Computed values

Within r2SCAN + T-matrix and Boltzmann transport, rhenium on the indium site (Re_In) in indium gallium zinc oxide (ZnInGaO₄) [R3m] (ordered structure, charge state +1, 3 unpaired electrons, free-carrier scattering neglected, defect concentration 1 × 10²⁰ cm⁻³) (remark: this method missed its lab check on dopants that give free carriers; the defect's scattering is probably a little low; leaves out scattering by the defect's spin or reorientation; the real, disordered material conducts heat much less well) is found to have a mean phonon scattering rate at 0.5 THz due solely to defect-induced IFC changes of 0.0037 ns⁻¹, a mean phonon scattering rate at 1 THz due solely to defect-induced IFC changes of 0.056 ns⁻¹, a mean phonon scattering rate at 1.5 THz due solely to defect-induced IFC changes of 0.33 ns⁻¹, a mean phonon scattering rate at 2 THz due solely to defect-induced IFC changes of 1.5 ns⁻¹, a mean phonon scattering rate at 3 THz due solely to defect-induced IFC changes of 37 ns⁻¹ and a mean phonon scattering rate at 4 THz due solely to defect-induced IFC changes of 20 ns⁻¹. A suspended (100)-oriented film, 1.95 nm in thickness, of titanium monosilicide (TiSi) [Pnma] (24 atomic layers thick, Ti surface and Si subsurface layers on each side, 0.86 Å apart before relaxation) was studied in PBEsol on rescaled r2SCAN geometries, where its N(E_F) equals 0.384 states/(eV atom).